DFT (LDA) gives PbFCl [F-43m] a density of 6.607 g/cm³, a mean distance to the nearest neighbour of 2.774 Å, a lattice constant a of 6.407 Å and a mean distance from the Pb site to its 8 nearest neighbours of 2.774 Å. When PbFCl (tetragonal, P4/nmm) is measured, the density is 7.05 g/cm³ (298 K).

PET-OMat-S (machine-learned potential) predicts that GaMn3Li2O8 [R-3m] (sheared by +0.75% between the [11-20] and [0001] axes) has an energy relative to the unstrained cell of 0.113 meV/atom and a shear stress of 0.442 GPa.

DFT (PBEsol) predicts that MoNb3O8 [Cmmm] (remark: doubtful) has a volume of 11.5 Å³ per atom.

MACE-MPA-0 (machine-learned potential) gives ordered Si0.5Sn0.5 [Pmma] (-3% [010] uniaxial strain) a lowest optical phonon at the zone centre (negative if imaginary) of 66.96 cm⁻¹.